Calculated properties

1. substitutional Si on the Ta site in amorphous Ta75Si25, site-averaged: PBEsol on r²SCAN geometries (remark: not checked against measurements; a learned potential made the glass; sites were chosen for an easy hop of the host's atom) impurity–vacancy binding energy with a neighboring V_Ta (positive values mean attraction) 0.04 eV, barrier to jump into a neighbouring Ta vacancy 0.34 eV, Q − Q_self for the vacancy hop, with Ta as the self-diffusing atom (barrier difference less binding) -0.02 eV
2. substitutional Rh on the Ta site in amorphous TaN, site-averaged: r2SCAN (remark: not checked against measurements; a learned potential made the glass; only 2 sites gave a value; sites were chosen for an easy hop of the host's atom) impurity–vacancy binding energy with a neighboring V_Ta (positive values mean attraction) -0.52 eV, Q − Q_self for the vacancy hop, with Ta as the self-diffusing atom (barrier difference less binding) -0.70 eV
3. Re on Ta's site in amorphous Ta36Si14N50, mean over sites: PBEsol on r²SCAN geometries (remark: not checked against measurements; a learned potential made the glass; only 1 site gave a value; sites were chosen for an easy hop of the host's atom) impurity–vacancy binding energy with a neighboring V_Ta (positive values mean attraction) -1.02 eV
4. Ti on Ta's site in amorphous Ta4N, mean over sites: PBEsol on r²SCAN geometries (remark: not checked against measurements; a learned potential made the glass; sites were chosen for an easy hop of the host's atom) impurity–vacancy binding energy with a neighboring V_Ta (positive values mean attraction) -0.08 eV
5. Ir on Ta's site in amorphous Ta4N5, mean over sites: r2SCAN (remark: not checked against measurements; a learned potential made the glass; some hops differ from the host atom's; sites were chosen for an easy hop of the host's atom) impurity–vacancy binding energy with a neighboring V_Ta (positive values mean attraction) -0.88 eV, Q − Q_self for the vacancy hop, with Ta as the self-diffusing atom (barrier difference less binding) 0.82 eV
6. substitutional Mg on the Ta site in amorphous TaC, site-averaged: RPBE on r²SCAN geometries (remark: not checked against measurements; a learned potential made the glass; some hops differ from the host atom's; some hops don't start from their lowest state; sites were chosen for an easy hop of the host's atom) impurity–vacancy binding energy with a neighboring V_Ta (positive values mean attraction) 0.20 eV
7. substitutional W on the Ta site in amorphous Ta50C25N25, site-averaged: PBEsol on r²SCAN geometries (remark: not checked against measurements; a learned potential made the glass; sites were chosen for an easy hop of the host's atom) impurity–vacancy binding energy with a neighboring V_Ta (positive values mean attraction) -0.12 eV, barrier to jump into a neighbouring Ta vacancy 1.56 eV, Q − Q_self for the vacancy hop, with Ta as the self-diffusing atom (barrier difference less binding) 0.35 eV
8. substitutional Ti on the Ta site in amorphous Cu50Ta50, site-averaged: RPBE on r²SCAN geometries (remark: not checked against measurements; a learned potential made the glass; only 2 sites gave a value; sites were chosen for an easy hop of the host's atom) impurity–vacancy binding energy with a neighboring V_Ta (positive values mean attraction) 0.12 eV, barrier to jump into a neighbouring Ta vacancy 0.20 eV
9. substitutional W on the Ta site in amorphous Ta4N5, site-averaged: PBEsol on r²SCAN geometries (remark: not checked against measurements; a learned potential made the glass; some hops don't start from their lowest state; sites were chosen for an easy hop of the host's atom) impurity–vacancy binding energy with a neighboring V_Ta (positive values mean attraction) -0.16 eV, barrier to jump into a neighbouring Ta vacancy 1.10 eV, Q − Q_self for the vacancy hop, with Ta as the self-diffusing atom (barrier difference less binding) 0.31 eV
10. substitutional Zr on the Ta site in amorphous TaN, site-averaged: PBEsol on r²SCAN geometries (remark: not checked against measurements; a learned potential made the glass; sites were chosen for an easy hop of the host's atom) impurity–vacancy binding energy with a neighboring V_Ta (positive values mean attraction) 0.21 eV, Q − Q_self for the vacancy hop, with Ta as the self-diffusing atom (barrier difference less binding) -0.67 eV
11. Ti on Ta's site in amorphous Ta75Si25, mean over sites: r2SCAN (remark: not checked against measurements; a learned potential made the glass; sites were chosen for an easy hop of the host's atom) impurity–vacancy binding energy with a neighboring V_Ta (positive values mean attraction) 0.06 eV, barrier to jump into a neighbouring Ta vacancy 0.36 eV, Q − Q_self for the vacancy hop, with Ta as the self-diffusing atom (barrier difference less binding) -0.21 eV
12. Mo on Ta's site in amorphous TaC, mean over sites: RPBE on r²SCAN geometries (remark: not checked against measurements; a learned potential made the glass; sites were chosen for an easy hop of the host's atom) impurity–vacancy binding energy with a neighboring V_Ta (positive values mean attraction) -0.15 eV, barrier to jump into a neighbouring Ta vacancy 1.37 eV, Q − Q_self for the vacancy hop, with Ta as the self-diffusing atom (barrier difference less binding) 0.14 eV
13. substitutional Ru on the Ta site in amorphous Ru37Ta37N26, site-averaged: PBEsol on r²SCAN geometries (remark: not checked against measurements; a learned potential made the glass; only 2 sites gave a value; sites were chosen for an easy hop of the host's atom) impurity–vacancy binding energy with a neighboring V_Ta (positive values mean attraction) -0.13 eV, barrier to jump into a neighbouring Ta vacancy 1.01 eV, Q − Q_self for the vacancy hop, with Ta as the self-diffusing atom (barrier difference less binding) -0.42 eV
14. Sn on Ta's site in amorphous Ta50N32O18, mean over sites: RPBE on r²SCAN geometries (remark: not checked against measurements; a learned potential made the glass; some hops differ from the host atom's; sites were chosen for an easy hop of the host's atom) impurity–vacancy binding energy with a neighboring V_Ta (positive values mean attraction) 0.39 eV
15. substitutional Zn on the Ta site in amorphous Ta2N, site-averaged: PBEsol on r²SCAN geometries (remark: not checked against measurements; a learned potential made the glass; only 1 site gave a value; sites were chosen for an easy hop of the host's atom) impurity–vacancy binding energy with a neighboring V_Ta (positive values mean attraction) 0.35 eV